Crystal; Symmetry; Case; Theory; Remark; top zone-centre optical mode [cm^-1]
PbZn3Te4 (lead zinc telluride); I-42m; -; DFT-r2SCAN; without LO-TO splitting; 179
CsMnO2 (cesium manganese oxide); Fd-3m; -; DFT-PBEsol; without LO-TO splitting; 612
C2H2N2S; Pnma; -; HSE06+D3(BJ); without LO-TO splitting; 3517
Ba3In2O5Se; P4/mmm; -; SevenNet-0 (machine-learned potential); without LO-TO splitting; 625
HfW2Se8 (hafnium tungsten selenide); P-3m1; -; r2SCAN+D3(BJ); without LO-TO splitting; 347
intermetallic Ru2CoNi2Al3; R3m; -; PET-OMat-S (machine-learned potential); without LO-TO splitting; 339
Co4Pt5Cd; P4/mmm; -; DFT-PBEsol; without LO-TO splitting; 264
intermetallic FePt3Co12; P4/mmm; -; MACE-MPA-0 (machine-learned potential); without LO-TO splitting; 213
intermetallic MnFe14Co; Cmmm; -; MEAM (force field); without LO-TO splitting; 292
Ag2AsPO6; C2/m; -; PET-MAD-S 1.6 (machine-learned potential); without LO-TO splitting; 1083
ScYO3 (scandium yttrium oxide); R-3; -; MACE-MPA-0 (machine-learned potential); without LO-TO splitting; 583
AgGa2S3Cl; Cm; -; DFT-PBEsol; without LO-TO splitting; 378
hexagonal HfB2; -; -; DFT (LDA); without LO-TO splitting; 833
Rb2ScSbSe4; P2/m; -; SevenNet-0 (machine-learned potential); without LO-TO splitting; 186
MgHf2C (magnesium hafnium carbide); R3m; -; DFT-HSE06; without LO-TO splitting; 611
intermetallic MgScPdNi; F-43m; -; PET-OMat-S (machine-learned potential); without LO-TO splitting; 279
C7H3F2N; P21/m; at 4 GPa; PET-OMAD-S+D3(BJ) (machine-learned potential); without LO-TO splitting; 3176
intermetallic MoPt7; P-6m2; -; DFT-HSE06; without LO-TO splitting; 195
Mn5In; Cmmm; -; DFT-PBEsol; without LO-TO splitting; 315
intermetallic Eu2InBi5; I4/mmm; -; DFT-PBEsol; "not the ground state; without LO-TO splitting"; 106
YbHg2P2 (ytterbium mercury phosphide); P-3m1; -; DFT-r2SCAN; without LO-TO splitting; 224
CrSe2 (chromium selenide); -; 2D slab; PET-OMat-S (machine-learned potential); "not the ground state; without LO-TO splitting"; 252
LiHfIrSi; F-43m; -; MACE-MPA-0 (machine-learned potential); without LO-TO splitting; 459
intermetallic Ru6Al5Pb; Cmmm; -; PET-MAD-S 1.6 (machine-learned potential); without LO-TO splitting; 342
Hf3SnO2 (hafnium tin oxide); C2/m; -; DFT-PBEsol; without LO-TO splitting; 508
Mo2CrNbN4 (molybdenum chromium niobium nitride); P-3m1; -; DFT-PBEsol; without LO-TO splitting; 617
C23H11F5O2S2; P-1; at 2 GPa; rVV10; without LO-TO splitting; 3205
Al6BP7; R3m; -; PET-OMat-S (machine-learned potential); without LO-TO splitting; 703
In2TeSe; P-6m2; -; rev-vdW-DF2; without LO-TO splitting; 204
intermetallic Ti2Co4Al3; P-3m1; -; SevenNet-l3i5 (machine-learned potential); without LO-TO splitting; 366
intermetallic MgLa2Co2; Cmmm; -; SevenNet-l3i5 (machine-learned potential); without LO-TO splitting; 223
γ-TiAl; P4/mmm; +2.25% uniaxial strain along [110], other dimensions held; EAM (force field); without LO-TO splitting; 277